Task: estimate the HSE06-D3(BJ)//r2SCAN+rVV10 result for the reaction O-SiMe2(NMe2)* + H2O → O-SiMe2(OH)* + HNMe2 (co-reactant's ligand exchange; following O-H* + SiMe2(NMe2)2 → O-SiMe2(NMe2)* + HNMe2; the grafted Si is bonded to one O of the surface) on hydroxylated (101) surface of α-cristobalite SiO₂, 4.9 OH nm⁻², all single silanols (1.63 nm² surface cell) (remark: not checked against measurements).
Answer: adsorption energy before reaction (negative if bound) -0.75 eV, reaction energy (from the separated reactants to the separated products) -0.14 eV, reaction energy (from the separated reactants to the separated products, at the best site found) -0.43 eV, reaction energy (from the separated reactants to the adsorbed products, before desorption) -0.39 eV and desorption energy of the gaseous product 0.25 eV

Task: estimate the ωB97X-D3(BJ) result for the transition state of the gas-phase abstraction Ni(tmeda)Cl2 + OH → Ni(CH3N(CH3)CH2CHN(CH3)CH3)Cl2 + H2O (doublet path; tmeda: tetramethylethylenediamine) (remark: spin-contaminated).
Answer: C-H distance (breaking bond) 1.24 Å, C-H Mayer bond order (breaking bond) 0.65, O-H distance (forming bond) 1.41 Å and O-H Mayer bond order (forming bond) 0.32

Q: What does r2SCAN+rVV10 give for the reaction Cl(g) → Cl(surface) on Cl-passivated Si(111) slab, one Cl per top Si atom, with 3.5 Cl per square nanometre adsorbed on it (1.15 nm² surface cell) (remark: this method missed its lab check on metals; a rebuilt layer, which a real surface needn't reach)?
A: The mean reaction energy (from zero up to this coverage) is -2.13 eV.

Task: estimate the B2GP-PLYP-D3(BJ)//ωB97X-D3(BJ) result for gaseous HOF (name: hypofluorous acid) (remark: not checked against measurements).
Answer: vertical ionization energy 13.03 eV, adiabatic ionization energy 12.63 eV, adiabatic electron affinity (the anion is in loosely held pieces) 2.94 eV and anion vertical detachment energy (the anion is in loosely held pieces) 5.02 eV

Q: What does PBEsol on r2SCAN geometries give for Co impurity in TiC (Fm3̄m) (rich limits from the elemental reference phases or the onset of spontaneous vacancy formation, neglecting secondary compound phases) (remark: the same calculation in r2SCAN missed its lab check; this route is in doubt)?
A: The equilibrium activation energy of diffusion by Ti vacancies, from its most stable site (Ti-rich) is 9.50 eV, the equilibrium activation energy of diffusion by C vacancies, from its most stable site (Ti-rich) is 2.26 eV, the equilibrium activation energy of diffusion by Ti vacancies, from its most stable site (C-rich) is 8.83 eV and the equilibrium activation energy of diffusion by C vacancies, from its most stable site (C-rich) is 4.27 eV.

Q: What does transition-state theory on r2SCAN+rVV10 give for the reaction O-H* + Hf(NMe2)4 → O-Hf(NMe2)3* + HNMe2 (Hf(NMe2)4 = tetrakis(dimethylamido)hafnium) on amorphous HfO₂ with 6.7×10¹⁴ OH/cm² (1.19 nm² supercell, gas pressure 10 Pa) (remark: this method missed its lab check on sticking probabilities; a lower path may exist; includes a rearrangement of the surface; one patch of a glass that a learned potential made; with estimated vibrations)?
A: The Arrhenius activation energy of the reaction from the adsorbed state (250 °C) is 0.12 eV, the log10 of the prefactor of the reaction from the adsorbed state in s⁻¹ (250 °C) is 12.0 and the log10 of the rate constant of the reaction from the adsorbed state in s⁻¹ (250 °C) is 10.8.

Task: estimate the HSE06 on r2SCAN geometries result for an O atom (bonded to 3 In and 1 Zn; 3.24 Å from the defect) at interstitial H (charge -1; as H on metal; nearest metals In at 1.9 Å, In at 2.0 Å, Zn at 2.5 Å, Ga at 2.7 Å and Zn at 3.1 Å) in amorphous In-Ga-Zn oxide (In:Ga:Zn = 2:2:1) (remark: such values missed their lab check; a learned potential made the glass; usually not the lowest form at this charge; includes a lasting rearrangement of the glass).
Answer: quadrupole coupling C_Q of ¹⁷O -3.40 MHz

Q: What does LDA on r2SCAN+rVV10 geometries give for an unsupported 5-cation-layer Hf₀.₅Zr₀.₅O₂ (1̄11) slab cleaved from the monoclinic P21/c phase (cations ordered in alternating Hf and Zr planes, 3 NH₃ per surface, in-plane cell area 44 Å²) (remark: not checked against measurements; sensitive to the arrangement of H)?
A: The magnitude of the difference between its faces' vacuum levels is 0.03 eV.

Task: estimate the HSE06 on r2SCAN geometries result for an O atom (bonded to 4 In; 3.98 Å from the defect) at an O vacancy (charge +2; the missing O was bonded to 3 In; nearest metals In at 2.5 Å, In at 2.7 Å, In at 2.8 Å, In at 2.9 Å and In at 3.6 Å) in In₂O₃ (amorphous) (remark: such values missed their lab check; a learned potential made the glass).
Answer: quadrupole coupling C_Q of ¹⁷O 2.03 MHz

Q: What does TASK on r2SCAN+rVV10 geometries give for a shorted capacitor of polar (Pca21) ZrO2 (001) between Re(0001) electrodes (8 cation planes thick, hcp Re strained to fit the film, abrupt single-domain model, polarization counted from cubic fluorite) (remark: the same calculation in HSE06 missed its lab check; the electrode is strained by up to 6.0%)?
A: The electron barrier (interface that the polarization points away from) is 1.79 eV, the electron barrier (interface that the polarization points toward) is 2.47 eV, the hole barrier (interface that the polarization points away from) is 3.36 eV and the hole barrier (interface that the polarization points toward) is 2.68 eV.

Task: estimate the r2SCAN ΔSCF on r2SCAN+rVV10 geometries result for a C atom (bonded to 2 H and 2 C) of intact adsorbed EtCOOH on clean RuAl(110) surface (surface coverage 1.00 nm⁻²) (remark: its lab check passed, but had no case like this).
Answer: core-level C 1s binding energy (from the Fermi level, calibrated to one measured line) 285.08 eV

Task: estimate the r2SCAN+rVV10 result for one HF molecule in BPSG with an atomic ratio B:P:Si = 3:2:14 (modeled as Si₂₈B₆P₄O₇₅) (remark: not checked against measurements; the glass is a bond-switching model; for the intact gas, which may also react with the glass).
Answer: barrier to permeation (highest point of the easiest path through the glass, relative to the free gas, median over 5 cells) -0.16 eV, barrier to permeation with zero-point energy (highest point of the easiest path through the glass, relative to the free gas, median over 5 cells) -0.08 eV, barrier to diffusion (highest point of the easiest path through the glass, relative to the lowest site, median over 5 cells) 0.69 eV and barrier to diffusion with zero-point energy (highest point of the easiest path through the glass, relative to the lowest site, median over 5 cells) 0.70 eV

Task: estimate the scalar-relativistic r2SCAN result for an isolated system of one neutral fluorine atom and one neutral antimony atom (lowest-energy spin-unrestricted solution found).
Answer: expectation value of S² (0.5 Å apart) 0.00, expectation value of S² (0.6 Å apart) 0.00, expectation value of S² (0.7 Å apart) 0.00, expectation value of S² (0.8 Å apart) 0.00, expectation value of S² (0.9 Å apart) 2.01 and expectation value of S² (1 Å apart) 2.01

Task: estimate the DD-r2SCAN result for the O–F complex (Oᵢ–Fᵢ) in zinc-blende SiGe (F4̄3m) (ordered alloy, lowest-energy configuration for each charge state) (remark: not checked against measurements).
Answer: relaxation volume (charge -1, Fermi level at the valence band top) 15.5 Å³, relaxation volume (charge -1, Fermi level at the conduction band bottom) 18.1 Å³, slope of the formation energy with tensile biaxial strain in the (001) plane (charge -1, Fermi level at the valence band top, minimum over orientations) -117 meV/%, slope of the formation energy with tensile biaxial strain in the (001) plane (charge -1, Fermi level at the valence band top, maximum over orientations) -105 meV/%, slope of the formation energy with tensile strain under uniaxial stress along [110] (charge -1, Fermi level at the valence band top, minimum over orientations) -105 meV/% and slope of the formation energy with tensile strain under uniaxial stress along [110] (charge -1, Fermi level at the valence band top, maximum over orientations) 4 meV/%

Task: estimate the non-spin-polarized r2SCAN+rVV10//rev-vdW-DF2 result for the reaction SiF2I* → SiF2* + I* on MnP-type RhSi(011) (remark: the same calculation in rev-vdW-DF2 missed its lab check; these minima needn't be the lowest).
Answer: forward barrier from the local minimum just before the transition state 0.008 eV and reverse barrier from the local minimum just after the transition state 0.356 eV

Task: estimate the PBEsol + Boltzmann transport with a constant mean free path result for YZnSn2 (P4/nmm) (r2SCAN structure) (remark: not checked against measurements).
Answer: transverse orbital magnetoresistance Δρ/ρ (averaged over three axes, with field times mean free path at 100 T nm) 2.9 %, transverse orbital magnetoresistance Δρ/ρ (averaged over three axes, with field times mean free path at 1000 T nm) 71 %, longitudinal orbital magnetoresistance Δρ/ρ (averaged over three axes, with field times mean free path at 100 T nm) 1.8 % and longitudinal orbital magnetoresistance Δρ/ρ (averaged over three axes, with field times mean free path at 1000 T nm) 36 %

Q: What does PBEsol (partly with r2SCAN force constants) + T-matrix and Boltzmann transport give for a Zr-on-Mg substitution in MgO (Fm3̄m) (defects of charge +2 at 1×10²⁰ cm⁻³, 300 K, single-mode relaxation time approximation, no scattering by free electrons or holes) (remark: the same calculation in r2SCAN missed its lab check on dopants that give free carriers; the defect's scattering is probably a little low)?
A: The phonon frequency (below which 50% of the heat is carried) is 6.0 THz and the phonon mean free path (below which 50% of the heat is carried) is 25 nm.

Q: What does scalar-relativistic CCSD(T) give for an isolated system of one neutral silver atom and one neutral lead atom (lowest electronic state found, head-on collision, vs. center-of-mass energy) (remark: not checked against measurements)?
A: The distance of closest approach (at 300 eV) is 1.022 Å.

Q: What does PBE0-D3(BJ) on r2SCAN+rVV10 geometries give for the reaction Si-O + NH3 → Si-NH2 + H-O of one molecule with one Si-O bond in organosilicate glass (SiCOH) with one methyl group to three Si (modelled as Si30C10O55H30) (at one 1.6 Å bond picked as typical, with the attacked Si bonded to 4 O, and the leaving O to 2 Si at an angle of 153° to the bond) (remark: the glass is a bond-switching model)?
A: The theoretical gap of the cell at Γ (before the molecule comes) is 8.08 eV, the theoretical gap of the cell at Γ (with the molecule beside it, before it reacts) is 7.55 eV, the theoretical gap of the cell at Γ (at the transition state) is 6.89 eV and the theoretical gap of the cell at Γ (in the product) is 7.26 eV.

Task: estimate the optB88-vdW//rev-vdW-DF2 result for CH₂CHCCH adsorbed on RhAl(110) exposing both Al and Rh atoms (remark: the same calculation in rev-vdW-DF2 missed its lab check).
Answer: adsorption energy (negative if bound) -2.16 eV and formation energy (against CH4(g) and H2(g)) 4.64 eV

Task: estimate the rev-vdW-DF2 result for 2L MoSe₂ (R-type, midpoint of the AbA BcB → AbA CaC path) (registry given bottom first, anions in caps, symmetric dual-gate FET doping, electronic T = 300 K, frozen ions) (remark: not checked against measurements).
Answer: electronic free energy relative to AbA BcB stacking with 3×10¹³ electrons per cm² 17.30 meV per unit cell

Q: What does HSE06 ΔSCF on r2SCAN geometries give for an O atom (of a hydroxyl; neighbours In at 2.18 Å (which has 6 O), In at 2.21 Å (5 O), In at 2.24 Å (6 O); H at 0.988 Å; 0.99 Å from the defect) at interstitial H (charge +1; as a hydroxyl; nearest metals In at 2.5 Å, In at 2.6 Å, In at 2.8 Å, In at 2.9 Å and In at 2.9 Å) in non-crystalline In-Ga oxide of metal composition In:Ga = 3:1 (remark: a learned potential made the glass; without the cell's charged background, about 0.2 eV higher per unit of positive charge)?
A: The core-level O 1s binding-energy shift (relative to its element's mean in the defect-free film) is 1.77 eV.

Q: What does r2SCAN + T-matrix and Boltzmann transport give for a P-on-Ga substitution in corundum-type Ga₂O₃ (q = +2, w/o free-carrier scattering, directional avg.) (remark: this method missed its lab check on dopants that give free carriers; the defect's scattering is probably a little low)?
A: The threshold defect concentration (lowering the lattice thermal conductivity at 300 K by 10%) is 1.2e+20 cm⁻³.

Task: estimate the ωB97M-V//ωB97X-D3(BJ) result for gaseous BMeBr (name: bromo(methyl)boron).
Answer: adiabatic ionization energy 6.49 eV

Task: estimate the ωB97X-D3(BJ) result for the gas-phase reaction HCl + Si(CH3)(OSiH3)3 → CH4 + SiCl(OSiH3)3 (second reactant: a molecular model of a methyl; surface modeled: a low-k organosilicate).
Answer: H-Cl distance (reacting bond in the first reactant) 1.28 Å, H-Cl Mayer bond order (reacting bond in the first reactant) 0.99, Si-C distance (reacting bond in the second reactant) 1.84 Å, Si-C Mayer bond order (reacting bond in the second reactant) 1.22 and Hirshfeld charge on the Si at the reaction site in the second reactant 0.57 e

Task: estimate the HSE06 result for Cl-for-O substitution in the Mo(110)/a-SiO₂/Mo(110) stack (excess O: 1.8 nm⁻²) (d = 2.0 Å from the electrode's outermost plane, interface 1, 2 Mo + 1 Si coordination, 8.9×10¹³ cm^-2) (remark: one site in one model; the defect moves or rebonds away from this site; includes another atom's leaving its site).
Answer: number of Bader electrons that the electrode gains from the defect -0.62 and Bader charge of the Cl atom -0.60 e

Q: What does ωB97M-V/SMD//B3LYP-D4 give for the aqueous Si(OSiH₃)F₂-OSiH₃ + OH⁻ reaction (Si–O cleavage, SiO₂ cluster model) (associative pathway, 3 additional explicit waters, etchant concentration 1 mol/L) (remark: this method missed its lab check)?
A: The gas-phase electronic part of the Gibbs energy barrier at 25 °C is 62.5 kJ/mol, the continuum solvation part of the Gibbs energy barrier at 25 °C is 3.9 kJ/mol, the zero-point part of the Gibbs energy barrier at 25 °C is -4.1 kJ/mol, the thermal enthalpy part of the Gibbs energy barrier at 25 °C is -2.5 kJ/mol and the entropic (-TΔS) part of the Gibbs energy barrier at 25 °C is 5.9 kJ/mol.

Q: What does r2SCAN give for an O atom (neighbours In at 2.10 Å (which has 5 O), In at 2.12 Å (6 O), In at 2.26 Å (6 O), In at 2.28 Å (5 O); 3.62 Å from the defect) at interstitial H (charge -1; as H on metal; nearest metals Zn at 1.7 Å, In at 2.1 Å, Ga at 2.2 Å, In at 3.2 Å and In at 3.7 Å) in amorphous In-Ga-Zn oxide (In:Ga:Zn = 4:1:1) (remark: such values missed their lab check; a learned potential made the glass; usually not the lowest form at this charge; includes a lasting rearrangement of the glass)?
A: The quadrupole coupling C_Q of ¹⁷O is 2.92 MHz and the field-gradient asymmetry η is 0.30.

Task: estimate the HSE06 on r2SCAN geometries result for an O atom (bonded to 3 In; 3.46 Å from the defect) at interstitial H (charge +1; as a hydroxyl; nearest metals Zn at 2.2 Å, Zn at 2.4 Å, In at 2.5 Å, Ga at 2.7 Å and Ga at 2.8 Å) in InGaZnO₄ (amorphous) (remark: such values missed their lab check; a learned potential made the glass).
Answer: quadrupole coupling C_Q of ¹⁷O 5.88 MHz

Task: estimate the r2SCAN+rVV10//rev-vdW-DF2 result for the WOF₄ + SiH₃ → WOF₃ + SiH₃F reaction with all species adsorbed on the Si-terminated (112) surface of the tetragonal phase of WSi₂ (remark: this method puts whole depositions too far uphill).
Answer: reaction energy (each species adsorbed separately) -1.40 eV

Task: estimate the ωB97M-V//r2SCAN+rVV10 result for the reaction Al(hfac)3* → Al vacancy + Al(hfac)3(g) at a top Al atom (originally bonded to 2 O and 2 F) on amorphous-phase Al₂O₃, θ(F) = 7.2 nm⁻² (1.11 nm² surface cell) (remark: not checked against measurements; a state may be metastable; crowded by its periodic images; one patch of a glass that a learned potential made; the surface is metastable, as it has a lower form).
Answer: desorption energy of the etch product 1.70 eV

Task: estimate the r2SCAN+rVV10//rev-vdW-DF2 result for the reaction cyclo[CH(SiCl)CHCHCHCH]* → (Cp)* + SiCl* on Si-terminated CoSi2(111) (remark: the same calculation in rev-vdW-DF2 missed its lab check).
Answer: activation barrier from the adsorbed reactant 0.81 eV